Computed values

* bcc SeF6 (space group Im-3m): HSE06+D3 density ρ 2.906 g/cm^3, mean NN distance 1.697 angstrom, mean distance d_avg of the 6 nearest atoms from the Se site 1.697 angstrom